Relaxed structures from a DFT study of these cases:
- a Si dangling bond (backed by three O) with added NH2 near the interface of nitrided SiO2 on Si(001)
- a Si dangling bond (backed by three O) near the interface of nitrided SiO2 on Si(001)

They can include metastable forms and reference structures, such as a clean host or a free molecule. Learned potentials proposed many of the starting structures, and made any amorphous part.

A periodic cell (H6N10O79Si169), relaxed in r2SCAN:
264
Lattice="12.1738 0 0 0 12.1738 0 0.1774 0.0424 29.7856" pbc="T T T"
O 0.726 5.763 0.134
O 4.874 9.852 0.185
O 7.211 2.588 0.3
Si 10.684 11.696 0.319
Si 1.601 0.281 0.363
Si 4.016 5.371 0.545
Si 8.761 3.04 0.552
O 1.266 3.399 0.637
Si 6.379 10.359 0.606
Si 5.779 1.911 0.668
Si 8.493 6.976 0.72
Si 10.795 7.925 0.677
Si 3.429 9.271 0.728
Si 0.077 6.333 1.574
Si 9.781 1.243 1.722
Si 1.401 2.201 1.746
Si 4.85 3.662 1.901
Si 8.621 4.955 1.891
Si 3.76 7.28 1.875
Si 7.358 8.633 1.9
Si 10.915 9.904 1.883
Si 6.108 0.032 1.997
Si 2.409 10.928 1.96
Si 11.633 1.831 3.096
Si 10.56 5.438 3.102
Si 1.844 6.75 3.129
Si 8.022 0.615 3.22
Si 3.073 2.966 3.247
Si 6.737 4.323 3.196
Si 5.562 7.912 3.239
Si 9.138 9.289 3.283
Si 0.598 10.313 3.27
Si 4.237 11.636 3.289
Si 0.034 0.034 4.545
Si 7.375 2.475 4.533
Si 11.053 3.641 4.524
Si 2.43 4.878 4.489
Si 9.851 7.325 4.458
Si 6.148 6.103 4.602
Si 1.25 8.502 4.591
Si 4.894 9.756 4.564
Si 3.699 1.241 4.683
Si 8.558 11.036 4.682
Si 5.569 1.86 5.948
Si 9.203 3.079 5.893
Si 0.66 4.274 5.914
Si 4.27 5.486 5.883
Si 8.021 6.72 5.878
Si 11.599 7.917 5.926
Si 3.085 9.133 5.928
Si 1.838 0.626 5.96
Si 6.706 10.382 5.953
Si 10.423 11.614 5.967
Si 6.129 0.027 7.315
Si 9.799 1.27 7.292
Si 1.261 2.472 7.299
Si 4.915 3.689 7.278
Si 8.598 4.907 7.268
Si 0.043 6.099 7.28
Si 3.69 7.301 7.278
Si 7.368 8.534 7.26
Si 11.016 9.753 7.291
Si 2.469 10.957 7.287
Si 7.978 0.63 8.641
Si 3.092 3.074 8.65
Si 6.749 4.312 8.625
Si 1.868 6.708 8.65
Si 5.533 7.914 8.622
Si 9.178 9.152 8.639
Si 4.291 11.583 8.647
Si 11.615 1.872 8.659
Si 10.406 5.516 8.651
Si 0.666 10.34 8.659
Si 12.231 0.016 9.98
Si 3.678 1.236 9.993
Si 7.364 2.469 9.966
Si 11.028 3.707 10.008
Si 2.505 4.905 10.027
Si 6.147 6.123 10.023
Si 9.785 7.337 10.021
Si 1.258 8.516 10.036
Si 4.897 9.737 9.988
Si 8.573 10.972 10.001
Si 5.523 1.857 11.298
Si 9.19 3.097 11.323
Si 6.726 10.348 11.332
Si 10.42 11.573 11.335
Si 1.865 0.609 11.366
Si 0.68 4.291 11.382
Si 4.323 5.545 11.407
Si 7.969 6.723 11.398
Si 11.598 7.936 11.405
Si 3.082 9.13 11.393
Si 9.839 1.265 12.621
Si 6.076 12.188 12.633
Si 1.308 2.449 12.715
Si 4.981 3.678 12.681
Si 8.585 4.876 12.744
Si 7.336 8.557 12.744
Si 2.42 10.945 12.748
Si 12.217 6.099 12.755
Si 3.709 7.362 12.828
Si 10.996 9.783 12.761
Si 7.956 0.668 13.845
Si 11.649 1.82 14.043
Si 3.184 3.058 14.021
Si 4.264 11.564 14.04
Si 6.767 4.257 14.108
Si 10.415 5.424 14.122
Si 1.827 6.738 14.146
Si 9.156 9.189 14.094
Si 5.564 7.983 14.197
Si 0.611 10.362 14.195
Si 8.524 11.14 15.296
Si 3.751 1.232 15.388
Si 7.407 2.367 15.354
Si 2.522 4.846 15.369
Si 9.786 7.295 15.37
Si 12.193 0.058 15.535
Si 11.044 3.576 15.489
Si 6.161 6.051 15.495
Si 1.183 8.529 15.596
Si 4.955 9.889 15.551
Si 5.755 1.291 16.621
Si 9.364 2.423 16.663
Si 0.88 3.874 16.711
Si 4.17 5.825 16.728
Si 7.93 6.977 16.719
Si 6.614 11.233 16.684
Si 10.11 12.19 16.679
Si 1.868 0.922 16.76
Si 3.185 8.898 16.811
Si 11.38 8.076 16.875
H 10.796 9.445 16.938
O 3.707 7.363 17.035
O 7.243 8.492 17.003
O 1.39 2.413 17.29
H 5.586 1.848 17.989
O 0.723 4.899 17.969
O 2.337 12.17 18.038
O 9.019 3.227 18.098
O 4.234 5.166 18.225
N 9.954 11.354 18.225
N 7.177 10.811 18.345
O 0.42 10.505 18.372
Si 7.038 9.107 18.508
N 3.008 9.495 18.454
Si 1.956 10.803 18.836
Si 8.415 6.697 19.017
O 5.569 8.73 19.029
Si 8.468 11.672 19.082
Si 11.201 7.479 19.227
Si 11.197 10.602 19.19
O 8.194 1.102 19.283
O 8.14 8.292 19.395
Si 8.38 2.706 19.498
Si 0.845 5.235 19.544
O 7.147 5.854 19.548
Si 4.073 8.74 19.614
Si 3.813 5.593 19.739
N 9.955 6.219 19.675
O 0.436 6.805 19.725
O 6.907 3.298 19.882
O 3.71 7.195 19.949
N 10.974 9.039 20.019
O 2.344 4.982 20.086
O 11.886 4.357 20.301
O 1.95 11.003 20.442
O 11.322 11.733 20.371
Si 6.552 4.741 20.547
O 8.752 11.144 20.593
Si 10.366 4.811 20.7
O 4.953 4.932 20.686
N 9.394 3.311 20.786
O 4.05 9.613 20.985
Si 10.071 11.685 21.406
Si 10.692 9.03 21.746
Si 2.899 10.531 21.668
O 7.35 5 21.938
O 9.764 0.896 22.081
O 9.305 8.282 22.105
Si 9.289 2.413 22.296
O 10.488 5.334 22.258
O 3.451 11.896 22.338
O 10.489 10.512 22.407
O 11.975 8.456 22.563
O 2.153 9.606 22.761
O 7.82 2.295 23.016
O 5.837 0.53 23.085
O 10.388 2.983 23.323
Si 7.057 5.68 23.376
Si 11.018 4.449 23.517
O 5.467 5.5 23.488
O 7.381 7.264 23.458
Si 4.3 0.315 23.566
O 0.454 4.406 23.571
Si 8.619 8.309 23.591
Si 0.877 9.093 23.603
Si 6.964 1.29 23.979
O 2.912 5.281 24.011
O 8.222 9.802 24.134
O 3.833 1.77 24.153
O 7.843 4.87 24.543
O 0.358 10.357 24.457
O 7.924 0.191 24.62
Si 1.595 4.623 24.688
Si 4.388 5.449 24.657
H 10.212 6.911 24.679
O 1.216 7.929 24.674
N 9.7 7.773 24.753
O 4.179 11.402 24.759
O 10.426 4.989 24.924
O 10.248 11.418 25.047
H 10.311 8.487 25.107
Si 8.672 11.034 25.105
O 6.161 2.017 25.221
Si 4.597 2.474 25.435
O 1.9 3.274 25.52
O 4.624 4.096 25.517
O 4.583 6.807 25.517
Si 9.003 4.656 25.66
Si 11.64 10.906 25.674
O 1.087 5.603 25.837
O 5.42 9.407 25.886
Si 0.891 7.159 26.062
O 9.026 3.145 26.248
Si 4.39 10.645 26.15
Si 5.354 7.881 26.467
O 0.308 12.011 26.488
O 11.556 7.243 26.606
O 11.274 9.757 26.739
O 3.019 9.959 26.701
O 8.347 10.726 26.664
O 6.845 7.396 26.775
N 3.76 2.036 26.897
O 8.801 5.664 26.885
Si 2.272 2.918 27.062
O 1.853 7.669 27.233
O 4.857 11.741 27.267
O 10.782 1.484 27.452
Si 8.201 6.999 27.544
Si 10.879 8.403 27.493
Si 9.374 2.252 27.57
O 9.288 8.193 27.587
Si 12.218 0.824 27.749
O 1.134 1.994 27.698
Si 2.953 8.703 27.735
N 8.228 1.015 27.831
H 7.258 1.303 27.777
O 4.413 7.979 27.787
Si 4.201 0.843 28.049
O 2.303 4.228 28.043
Si 8.446 11.511 28.087
O 9.524 3.292 28.823
O 9.883 11.291 28.846
O 2.933 0.409 28.966
O 5.333 1.482 29.012
O 11.508 8.383 28.963
O 7.31 10.825 29.013
O 7.872 6.695 29.094
H 5.093 5.609 29.164
O 2.6 9.167 29.227
N 0.198 0.095 29.336
Si 2.068 4.69 29.6

A periodic cell (H6N10O79Si169), relaxed in r2SCAN:
264
Lattice="12.1738 0 0 0 12.1738 0 0.1774 0.0424 29.7856" pbc="T T T"
O 0.731 5.757 0.125
O 4.868 9.839 0.185
O 7.209 2.582 0.307
Si 10.692 11.684 0.314
Si 1.603 0.27 0.354
Si 4.016 5.361 0.544
Si 8.761 3.029 0.558
O 1.262 3.396 0.64
Si 6.372 10.346 0.614
Si 5.778 1.9 0.67
Si 8.5 6.971 0.749
Si 10.78 7.911 0.69
Si 3.421 9.263 0.726
Si 0.08 6.323 1.565
Si 9.784 1.229 1.72
Si 1.4 2.19 1.74
Si 4.847 3.65 1.901
Si 8.618 4.941 1.899
Si 3.756 7.271 1.873
Si 7.349 8.625 1.912
Si 10.919 9.896 1.884
Si 6.106 0.021 2.001
Si 2.407 10.921 1.96
Si 11.634 1.82 3.094
Si 10.562 5.428 3.099
Si 1.842 6.739 3.126
Si 8.024 0.603 3.219
Si 3.07 2.954 3.245
Si 6.732 4.31 3.199
Si 5.554 7.901 3.244
Si 9.138 9.282 3.284
Si 0.599 10.304 3.272
Si 4.235 11.627 3.291
Si 0.034 0.025 4.545
Si 7.375 2.463 4.534
Si 11.053 3.631 4.522
Si 2.429 4.867 4.487
Si 9.851 7.316 4.456
Si 6.145 6.092 4.604
Si 1.25 8.491 4.59
Si 4.891 9.747 4.567
Si 3.697 1.232 4.683
Si 8.558 11.027 4.684
Si 5.569 1.849 5.947
Si 9.203 3.07 5.891
Si 0.659 4.265 5.913
Si 4.267 5.475 5.883
Si 8.021 6.711 5.875
Si 11.599 7.908 5.924
Si 3.083 9.123 5.93
Si 1.837 0.617 5.96
Si 6.705 10.373 5.952
Si 10.423 11.605 5.968
Si 6.129 0.017 7.315
Si 9.799 1.262 7.291
Si 1.261 2.464 7.298
Si 4.914 3.679 7.277
Si 8.599 4.898 7.265
Si 0.043 6.09 7.278
Si 3.69 7.291 7.277
Si 7.368 8.525 7.259
Si 11.016 9.744 7.29
Si 2.468 10.948 7.287
Si 7.977 0.621 8.639
Si 3.092 3.065 8.648
Si 6.75 4.303 8.623
Si 10.406 5.507 8.649
Si 1.867 6.699 8.648
Si 5.533 7.905 8.62
Si 9.178 9.143 8.638
Si 4.291 11.574 8.646
Si 11.615 1.864 8.658
Si 0.666 10.331 8.659
Si 3.677 1.227 9.991
Si 7.364 2.461 9.964
Si 11.028 3.699 10.006
Si 2.505 4.897 10.025
Si 6.148 6.113 10.021
Si 9.786 7.328 10.019
Si 1.259 8.508 10.034
Si 4.898 9.728 9.986
Si 8.573 10.963 9.998
Si 12.232 12.182 9.979
Si 5.523 1.85 11.296
Si 9.191 3.089 11.32
Si 6.726 10.34 11.329
Si 10.421 11.565 11.333
Si 1.866 0.601 11.364
Si 0.681 4.283 11.379
Si 4.324 5.536 11.404
Si 7.97 6.715 11.395
Si 11.599 7.927 11.403
Si 3.083 9.121 11.391
Si 9.84 1.257 12.619
Si 6.076 12.181 12.629
Si 1.309 2.441 12.712
Si 4.981 3.671 12.679
Si 8.586 4.868 12.741
Si 7.337 8.549 12.741
Si 2.421 10.937 12.745
Si 12.219 6.09 12.751
Si 3.711 7.353 12.825
Si 10.998 9.775 12.757
Si 7.955 0.663 13.84
Si 11.652 1.813 14.04
Si 3.184 3.05 14.019
Si 4.265 11.556 14.036
Si 6.768 4.25 14.106
Si 10.418 5.415 14.117
Si 1.829 6.729 14.143
Si 9.157 9.181 14.089
Si 5.566 7.975 14.195
Si 0.612 10.355 14.192
Si 8.524 11.134 15.288
Si 3.753 1.224 15.385
Si 7.408 2.361 15.35
Si 2.524 4.838 15.368
Si 9.789 7.287 15.362
Si 12.196 0.051 15.532
Si 11.047 3.569 15.485
Si 6.165 6.044 15.494
Si 4.956 9.88 15.546
Si 1.186 8.521 15.59
Si 5.756 1.284 16.617
Si 9.364 2.419 16.66
Si 0.881 3.866 16.711
Si 4.173 5.817 16.726
Si 7.937 6.969 16.716
Si 6.615 11.226 16.677
Si 10.11 12.187 16.666
Si 1.872 0.914 16.76
Si 3.187 8.889 16.806
Si 11.383 8.064 16.866
H 10.798 9.433 16.936
O 3.709 7.354 17.03
O 7.253 8.485 16.998
O 1.392 2.405 17.288
H 5.588 1.84 17.986
O 0.722 4.886 17.971
O 2.344 12.165 18.041
O 9.021 3.221 18.096
O 4.236 5.158 18.223
N 9.954 11.35 18.21
N 7.178 10.803 18.337
N 3.011 9.488 18.448
O 0.426 10.502 18.354
Si 7.042 9.099 18.501
Si 1.959 10.795 18.833
Si 8.419 6.689 19.016
O 5.571 8.72 19.015
Si 8.469 11.666 19.071
Si 11.204 7.469 19.217
Si 11.2 10.597 19.166
O 8.197 1.096 19.278
O 8.14 8.284 19.393
Si 8.383 2.7 19.497
Si 0.846 5.228 19.545
O 7.147 5.846 19.536
Si 4.078 8.732 19.607
Si 3.816 5.586 19.737
N 9.958 6.213 19.682
O 0.438 6.799 19.719
O 6.91 3.292 19.882
O 3.713 7.188 19.944
N 10.975 9.036 19.992
O 2.347 4.976 20.084
O 11.889 4.353 20.307
O 1.947 10.981 20.44
O 11.327 11.725 20.352
Si 6.556 4.737 20.542
O 8.758 11.132 20.579
Si 10.369 4.803 20.71
O 4.957 4.927 20.685
N 9.395 3.305 20.787
O 4.06 9.607 20.975
Si 10.078 11.677 21.387
Si 10.71 9.038 21.717
Si 2.903 10.515 21.665
O 7.36 5.006 21.928
O 9.769 0.886 22.059
O 9.328 8.279 22.083
Si 9.293 2.396 22.292
O 10.495 5.313 22.274
O 3.45 11.883 22.334
O 10.496 10.509 22.393
O 12.008 8.46 22.505
O 2.174 9.585 22.763
O 7.832 2.264 23.025
O 5.84 0.512 23.068
O 10.405 2.95 23.313
Si 7.081 5.668 23.377
Si 11.029 4.415 23.528
O 5.49 5.503 23.492
O 7.419 7.247 23.5
Si 4.307 0.298 23.558
O 0.466 4.389 23.567
Si 8.689 8.268 23.585
Si 0.878 9.084 23.588
Si 6.976 1.244 23.974
O 2.931 5.243 23.992
H 10.644 7.159 23.998
O 3.843 1.751 24.148
O 8.226 9.703 24.212
O 0.376 10.356 24.436
O 7.862 4.822 24.52
N 9.987 7.727 24.506
O 7.922 0.117 24.588
Si 4.401 5.424 24.65
Si 1.611 4.604 24.681
O 1.192 7.907 24.653
O 4.196 11.386 24.753
O 10.453 4.92 24.949
Si 8.682 10.979 25.119
O 10.25 11.38 25.057
O 6.174 1.968 25.222
Si 4.614 2.446 25.431
H 9.878 7.336 25.42
O 1.909 3.257 25.518
O 4.652 4.07 25.504
O 4.562 6.781 25.52
Si 9.013 4.616 25.646
Si 11.652 10.877 25.661
O 1.121 5.595 25.829
O 5.412 9.382 25.89
Si 0.884 7.147 26.049
Si 4.395 10.632 26.148
O 9.005 3.12 26.263
Si 5.328 7.857 26.468
O 0.304 12.014 26.459
O 11.559 7.195 26.624
O 3.018 9.963 26.702
O 8.34 10.72 26.682
O 8.794 5.665 26.839
O 6.811 7.353 26.789
O 11.352 9.753 26.77
N 3.77 2.019 26.894
Si 2.28 2.9 27.059
O 1.832 7.684 27.221
O 4.869 11.726 27.265
O 9.271 8.178 27.389
Si 10.874 8.395 27.448
O 10.782 1.473 27.462
Si 8.189 6.984 27.528
Si 9.373 2.236 27.584
Si 12.221 0.806 27.733
O 1.141 1.976 27.694
Si 2.937 8.705 27.732
H 7.257 1.294 27.803
O 4.388 7.964 27.788
N 8.226 1.004 27.857
Si 4.21 0.827 28.047
O 2.311 4.208 28.043
Si 8.444 11.5 28.101
O 9.523 3.287 28.829
O 9.883 11.273 28.852
O 2.942 0.393 28.963
O 5.339 1.468 29.013
O 11.404 8.353 28.952
O 7.312 10.807 29.026
O 7.932 6.721 29.087
H 5.099 5.599 29.167
O 2.587 9.163 29.227
N 0.203 0.077 29.324
Si 2.07 4.679 29.595

A periodic cell (H6N10O79Si169), relaxed in HSE06:
264
Lattice="12.1738 0 0 0 12.1738 0 0.1774 0.0424 29.7856" pbc="T T T"
O 0.72 5.754 0.165
O 4.875 9.839 0.212
O 7.205 2.593 0.347
Si 10.691 11.713 0.333
Si 1.598 0.291 0.37
Si 8.754 3.043 0.584
Si 4.003 5.369 0.579
Si 6.372 10.36 0.637
Si 5.772 1.913 0.693
O 1.26 3.398 0.672
Si 10.774 7.92 0.717
Si 3.425 9.269 0.744
Si 8.504 6.981 0.778
Si 0.072 6.332 1.596
Si 9.783 1.247 1.746
Si 1.395 2.197 1.771
Si 4.844 3.662 1.928
Si 8.613 4.952 1.927
Si 3.749 7.282 1.901
Si 7.347 8.637 1.93
Si 10.918 9.915 1.893
Si 6.099 0.033 2.023
Si 2.405 10.932 1.968
Si 11.63 1.834 3.121
Si 10.558 5.44 3.122
Si 8.02 0.614 3.237
Si 6.728 4.322 3.222
Si 1.836 6.753 3.152
Si 3.068 2.964 3.269
Si 5.551 7.913 3.263
Si 9.139 9.297 3.294
Si 0.598 10.317 3.283
Si 4.227 11.639 3.308
Si 11.051 3.645 4.543
Si 2.426 4.88 4.505
Si 9.849 7.331 4.467
Si 0.032 0.035 4.56
Si 7.372 2.474 4.55
Si 6.142 6.105 4.622
Si 1.245 8.508 4.607
Si 4.887 9.76 4.58
Si 3.694 1.242 4.703
Si 8.556 11.039 4.698
Si 9.2 3.082 5.905
Si 0.658 4.277 5.929
Si 4.264 5.488 5.897
Si 8.02 6.725 5.886
Si 11.594 7.922 5.936
Si 3.081 9.135 5.942
Si 1.833 0.627 5.975
Si 5.567 1.86 5.962
Si 6.701 10.384 5.963
Si 10.421 11.616 5.98
Si 6.127 0.028 7.325
Si 9.798 1.274 7.3
Si 1.258 2.475 7.31
Si 4.912 3.691 7.287
Si 8.596 4.911 7.275
Si 12.215 6.104 7.288
Si 3.687 7.304 7.287
Si 7.365 8.537 7.267
Si 11.012 9.756 7.3
Si 2.466 10.959 7.298
Si 7.976 0.633 8.646
Si 6.747 4.316 8.629
Si 5.531 7.917 8.626
Si 9.174 9.155 8.644
Si 11.613 1.876 8.666
Si 3.09 3.077 8.656
Si 10.403 5.52 8.655
Si 1.865 6.711 8.655
Si 0.664 10.342 8.666
Si 4.289 11.585 8.653
Si 12.231 0.019 9.982
Si 3.677 1.238 9.995
Si 7.363 2.474 9.967
Si 11.027 3.712 10.01
Si 2.503 4.909 10.029
Si 6.145 6.126 10.025
Si 9.782 7.34 10.023
Si 1.257 8.518 10.038
Si 4.895 9.739 9.99
Si 8.571 10.975 10.002
Si 5.523 1.861 11.297
Si 9.189 3.103 11.321
Si 6.724 10.352 11.329
Si 10.42 11.575 11.332
Si 1.865 0.612 11.364
Si 0.679 4.296 11.381
Si 4.321 5.548 11.406
Si 7.968 6.726 11.397
Si 11.596 7.938 11.403
Si 3.082 9.131 11.392
Si 6.074 0.017 12.627
Si 9.839 1.268 12.612
Si 1.309 2.453 12.709
Si 4.981 3.683 12.677
Si 8.584 4.88 12.741
Si 7.335 8.561 12.737
Si 2.42 10.947 12.741
Si 12.214 6.103 12.752
Si 3.708 7.364 12.825
Si 10.997 9.786 12.753
Si 7.956 0.673 13.832
Si 11.649 1.823 14.03
Si 3.185 3.061 14.014
Si 4.264 11.565 14.03
Si 6.767 4.261 14.103
Si 10.414 5.428 14.118
Si 1.825 6.743 14.14
Si 9.157 9.192 14.081
Si 5.565 7.987 14.189
Si 0.611 10.364 14.185
Si 7.408 2.367 15.34
Si 8.528 11.145 15.276
Si 3.752 1.231 15.374
Si 2.52 4.85 15.358
Si 9.784 7.304 15.361
Si 12.196 0.064 15.518
Si 11.044 3.575 15.474
Si 6.164 6.059 15.486
Si 4.957 9.889 15.538
Si 1.183 8.535 15.587
Si 5.758 1.283 16.599
Si 9.363 2.421 16.648
Si 10.113 0.026 16.653
Si 1.869 0.923 16.746
Si 0.878 3.871 16.697
Si 4.168 5.834 16.71
Si 7.929 6.986 16.714
Si 6.623 11.23 16.66
Si 3.187 8.905 16.801
Si 11.375 8.091 16.861
H 10.796 9.464 16.923
O 3.707 7.371 17.009
O 7.232 8.493 16.999
O 1.389 2.412 17.268
H 5.588 1.838 17.967
O 0.715 4.888 17.956
O 2.337 12.172 18.023
O 9.026 3.222 18.084
O 4.23 5.176 18.204
N 9.962 11.368 18.196
N 7.189 10.817 18.318
N 3.012 9.502 18.443
O 0.429 10.503 18.357
Si 7.037 9.116 18.498
Si 1.961 10.81 18.827
Si 8.416 6.704 19.011
O 5.569 8.763 19.03
Si 8.476 11.683 19.053
Si 11.194 7.485 19.21
Si 11.199 10.606 19.157
O 8.2 1.11 19.263
O 8.13 8.294 19.385
Si 8.384 2.713 19.484
Si 0.84 5.241 19.524
O 7.158 5.85 19.537
Si 4.073 8.75 19.607
Si 3.814 5.601 19.718
N 9.955 6.229 19.675
O 0.43 6.809 19.693
O 6.912 3.302 19.87
O 3.721 7.201 19.926
N 10.966 9.049 19.988
O 2.342 4.999 20.062
O 11.885 4.369 20.289
O 11.334 11.736 20.337
O 1.962 11.014 20.43
Si 6.553 4.744 20.534
O 8.767 11.151 20.558
Si 10.369 4.818 20.701
O 4.954 4.935 20.66
N 9.388 3.325 20.778
O 4.036 9.606 20.985
Si 10.082 11.698 21.365
Si 10.696 9.063 21.715
Si 2.892 10.532 21.666
O 7.337 5.01 21.93
O 9.776 0.909 22.026
O 9.312 8.319 22.086
Si 9.292 2.41 22.28
O 10.507 5.316 22.265
O 3.451 11.887 22.347
O 10.492 10.538 22.379
O 11.988 8.487 22.509
O 2.139 9.621 22.76
O 7.838 2.26 23.022
O 5.832 0.524 23.073
O 10.404 2.959 23.3
Si 7.066 5.684 23.374
Si 11.023 4.421 23.526
O 5.475 5.534 23.49
O 7.415 7.259 23.487
Si 4.305 0.301 23.572
O 0.459 4.398 23.593
Si 8.675 8.289 23.587
Si 0.857 9.107 23.593
Si 6.971 1.254 23.974
O 2.922 5.27 24.011
H 10.621 7.17 23.99
O 3.834 1.747 24.168
O 8.209 9.713 24.237
O 7.841 4.839 24.521
N 9.97 7.741 24.499
O 0.356 10.363 24.464
O 7.909 0.125 24.595
O 1.182 7.925 24.646
Si 1.605 4.63 24.7
Si 4.397 5.442 24.654
O 4.205 11.388 24.765
O 10.426 4.927 24.936
Si 8.664 10.992 25.138
O 10.231 11.377 25.072
O 6.167 1.981 25.215
Si 4.609 2.458 25.435
H 9.869 7.372 25.42
O 1.917 3.291 25.541
O 4.652 4.08 25.49
O 4.575 6.788 25.535
Si 8.993 4.633 25.645
Si 11.632 10.886 25.685
O 1.115 5.626 25.84
O 5.402 9.393 25.923
Si 0.875 7.178 26.047
Si 4.393 10.65 26.169
O 8.996 3.149 26.287
Si 5.317 7.867 26.492
O 0.272 12.03 26.479
O 11.55 7.225 26.617
O 3.018 9.988 26.728
O 8.327 10.754 26.705
O 8.774 5.687 26.832
O 6.795 7.373 26.841
O 11.335 9.772 26.803
N 3.775 2.05 26.91
Si 2.281 2.921 27.077
O 1.809 7.729 27.22
O 4.853 11.754 27.279
O 9.261 8.189 27.389
O 10.781 1.516 27.487
Si 8.184 6.996 27.547
Si 10.862 8.405 27.462
Si 9.369 2.268 27.606
Si 12.212 0.831 27.749
O 1.144 1.984 27.689
Si 2.926 8.725 27.746
H 7.258 1.323 27.824
O 4.363 7.964 27.797
N 8.225 1.033 27.878
Si 4.205 0.856 28.065
O 2.301 4.214 28.078
Si 8.441 11.531 28.125
O 9.51 3.309 28.858
O 9.878 11.311 28.876
O 2.94 0.434 28.987
O 5.334 1.49 29.035
O 11.378 8.334 28.968
O 7.965 6.724 29.107
O 7.318 10.837 29.059
H 5.081 5.614 29.202
O 2.592 9.171 29.247
N 0.198 0.109 29.342
Si 2.059 4.682 29.63
